Computed values

According to PET-OMat-S (machine-learned potential), rhombohedral intermetallic V3Mo3Pd2 (R32) has a cell volume per atom of 14.7 Å3/atom.
According to r²SCAN50+SOC, rhombohedral HgSTe4Zn4 (R3m) has a cell volume per atom of 27.6 Å3/atom.
According to DFT-PBEsol, LaAuGa6 (P4/mmm) (-2% biaxial strain in the (100) plane) has a cell volume per atom of 18.9 Å3/atom.
At the DFT (LDA) level, HgCd3SSe3 (Cm) shows a cell volume per atom of 26.8 Å3/atom.
At the MACE-MPA-0 (machine-learned potential) level, tetragonal intermetallic Hf2TiNi (P4mm) shows a cell volume per atom of 17.7 Å3/atom.
According to DFT-PBEsol, tetragonal intermetallic HfPt2 (I4/mmm) has a cell volume per atom of 16.9 Å3/atom.
According to r²SCAN-L, trigonal As4BGaSb2 (P3m1) has a cell volume per atom of 25.7 Å3/atom.
At the DFT-HSE06 level, orthorhombic intermetallic TaPt5 (Cmmm) shows a cell volume per atom of 15.4 Å3/atom.
According to DFT-r2SCAN, monoclinic Hg3SSe2TeZn (Cm) has a cell volume per atom of 28.2 Å3/atom.
At the r²SCAN+SOC level, Ta3MoSi2C2 (P3m1) shows a cell volume per atom of 13.5 Å3/atom.
At the r²SCAN+D3(BJ)-ATM level, trigonal beryllium cadmium zinc selenide (Be2CdZnSe4) (P3m1) shows a cell volume per atom of 21.0 Å3/atom.
At the PET-MAD-S 1.6 (machine-learned potential) level, CdZnSeTe (Pmm2) shows a cell volume per atom of 28.6 Å3/atom.